DFT results

Mg2Pt9Sb (P4/mmm, no. 123); r2SCAN; average atomic basin volume of magnesium from Bader analysis: 4.9 Å^3; average atomic basin volume of platinum from Bader analysis: 18.1 Å^3; average atomic basin volume of antimony from Bader analysis: 14.9 Å^3